[r²SCAN-D4//PBE0-D3(BJ)] gas-phase reaction BMe2(CH2SiMe3) → BMe2 + CH2SiMe3 (remark: not checked against measurements): bond dissociation energy at 298 K (as an enthalpy) = 407.5 kJ/mol
[ωB97M-V/SMD//B3LYP-D4] aqueous cleavage of the Ti-N bond of Ti(OOH)(OH)2-NHTi(OH)3 (a cluster model of titanium nitride in peroxide) by OH⁻, 3 further explicit waters, etchant at 1 mol/L, hydrolysis (remark: this method missed its lab check; the change with temperature is unreliable; the metal has fewer neighbors than in many solids, so may react far more easily than its film; the metal may hold too few waters; ωB97M-V's barriers on metals are below measured ones; forms with a further bridge, which can be much lower, were left out): Gibbs free energy of activation ΔG‡ at 80 °C for the greatest climb from the reactants or any previously reached minimum = 12.2 kJ/mol, lg(k/s⁻¹) per bond from Eyring theory at 80 °C and c(etchant) = 1 mol/L = 11.1
[r2SCAN] 7 atomic layers of Ti-terminated rocksalt TiN(111) between CsCl-type IrAl(110) leads, listed from the bottom up, matched at 6:10:6 surface cells, strained by up to 1.3%, each crystal's close-packed rows turned from the last one's by 19° then 19° (remark: an idealized interface): IrAl/TiN interfacial spacing (IrAl underneath) = 2.37 Å, closest Al-N approach between the lower IrAl and the TiN = 3.56 Å, closest Al-Ti approach between the lower IrAl and the TiN = 2.63 Å, closest Ir-N approach between the lower IrAl and the TiN = 3.52 Å, closest Ir-Ti approach between the lower IrAl and the TiN = 2.48 Å
[r²SCAN+rVV10] T-phase (P4mm) PbTiO3 (001) layer between two grounded Pt (001) contacts, 17 cation planes thick, ending in PbO, fcc Pt strained to fit the film, single domain, with Ba in place of all the outermost cations at its top interface, polarized away from the top interface, at the interface that the polarization points toward (remark: not checked against measurements; an interface reacted): areal density of contacts between lead in the film and platinum in the electrode = 6.6 per nm², d_min(Pb_film–Pt_electrode) = 2.66 Å, average Pb(film)–Pt(electrode) contact distance = 2.66 Å
[PBEsol] In-doped wurtzite Al0.75Sc0.25N with In on 2.08% of cation sites, stress-free, one quasi-random Al35Sc12InN48 cell (remark: the same calculation in r2SCAN+rVV10 missed its lab check): kt² = 16.6 %
[LAK on r²SCAN geometries] amorphous InGaZnO4, Zn atom (bonded to 4 O; 2.70 Å from the defect) at interstitial H (charge -1; as H on metal; nearest metals Zn at 1.6 Å, Ga at 1.9 Å, Zn at 2.7 Å, Zn at 3.0 Å and Zn at 3.6 Å) (remark: such values missed their lab check; a learned potential made the glass; usually not the lowest form at this charge): C_Q(⁶⁷Zn) = -30.3 MHz
[PBEsol on HSE06 geometries] Si2N2O (Cmc21), vacancy of N next to interstitial H, charge -1, spin 1/2, about C1 symmetry, nucleus: Si with 1 H at 1.54 Å, 1 O at 1.66 Å and 2 N at 1.78 to 1.81 Å, with the most spin (remark: this charge is never the stable one; the isotropic part lacks core polarization): isotropic ²⁹Si hyperfine parameter A_iso = -342 MHz, silicon-29 dipolar hyperfine coupling constant (A∥ − A_iso)/2 = -21.9 MHz
[PBEsol] dizirconium silicide (I4/mcm), jump of one matrix silicon atom into an adjacent vacant silicon site, 2.65 Å jump with fractional vector 0, 0, -0.5 (remark: not checked against measurements): migration barrier = 1.62 eV
[HSE06] W on In's site with added H near the interface of amorphous HfO2 on amorphous In3GaZn2O8, 3.0 Å into the amorphous In3GaZn2O8 from interface 1 (remark: one site in one model): net spin polarization N↑ − N↓ in charge state +1 = 1 μB, max. Hirshfeld spin per atom (W, q = +1) = 0.77 μB
[RPBE on r²SCAN geometries] HF-modified H:Si(100)-(2×1) (2.5 added HF/nm², originally one H per dimer atom), recoil ejection of SiF3 from the surface, kick along the outward normal to the group SiF3 as a whole, which has 1 Si-Si bond to the surface and whose Si lies 0.93 Å below the highest atom, 1.18 nm² cell at 0 K (remark: the same calculation in r2SCAN missed its lab check on differences between elements' cohesive energies): frozen-fragment dissociation energy for loss of neutral SiF3 = 2.19 eV
[HSE06 (relaxed in HSE06)] interstitial O in amorphous Ga-Zn oxide (Ga:Zn = 1:2), at a site where it rests at charge 0 as a peroxide ion, with O bonded to Zn at 1.92 Å, Zn at 2.08 Å, and O bonded to Ga at 1.88 Å, Zn at 2.03 Å, Fermi level at the conduction band minimum, against ½O2 (remark: a learned potential made the glass; not checked against measurements, and a related check on crystals missed; one site in one model; includes a lasting rearrangement of the glass): E_f (q = -2) = -1.80 eV
[PBEsol on HSE06 geometries] β-Si3N4 (P63/m), Si on N's site, charge 0, spin 1/2, on the N site with 3 Si at a mean 1.73 Å, about C3h symmetry, nucleus: Si with 3 Si at 2.12 Å, part of the defect and with the most spin (remark: this charge is never the stable one; the isotropic part lacks core polarization): isotropic ²⁹Si hyperfine parameter A_iso = -67.6 MHz, silicon-29 dipolar hyperfine coupling constant (A∥ − A_iso)/2 = -74.2 MHz
[PBEsol on r²SCAN+rVV10 geometries] a shorted capacitor of polar (Pca21) Hf0.5Zr0.5O2 (001) between W(110) electrodes, 8 cation planes thick, ordered alloy, bcc W strained to fit the film, abrupt single-domain model, polarization counted from cubic fluorite, with Al in place of all the outermost cations and 1/2 O removed for each outermost cation at its top interface, polarized away from the top interface (remark: the same calculation in HSE06 missed its lab check): electron barrier height for polarization directed away from the interface = 2.11 eV, electron Schottky barrier height with polarization pointing toward the interface = 1.70 eV, hole barrier height for polarization directed away from the interface = 1.96 eV, hole Schottky barrier height with polarization pointing toward the interface = 2.37 eV
[RPBE at r²SCAN's lattice] monoclinic hafnia, C-for-O substitution (C_O), charge -2, at a 4-fold site of O, C1 symmetry: interatomic distance d_C–Hf from the defect C, averaged over 4 adjacent Hf atoms = 2.114 Å
[r²SCAN+rVV10] atomic Cl adsorbed on fluorinated wurtzite ZnO(0001), with 5.6 bridging F per nm², coverage 0.92 per nm² (remark: a self-trapped state could be lower; the gap nearly closes, so it's sensitive to the cell and method; the slab has an unscreened polarization field; a bond of the surface opens): length of the shortest adsorbate-to-surface Cl-Zn bond = 2.38 Å
[transition-state theory on rev-vdW-DF2//r²SCAN+rVV10] clean (0001) facet of Ru, reaction [C2H5S]* + Hf(NMe2)4 → NMe2* + [C2H5S]Hf(NMe2)3 (Hf(NMe2)4 = tetrakis(dimethylamido)hafnium) at a full inhibitor layer of ethanethiol (bound by EtSH → C2H5S* + ½ H2; 6.3 per nm²), less one molecule per cell,, 1.57 nm² cell, gas at 10 Pa (remark: not checked against measurements; from a constrained structure, not a true saddle; with estimated vibrations): log10 of the forward rate constant from the adsorbed state (s⁻¹) at 250 °C = -25.0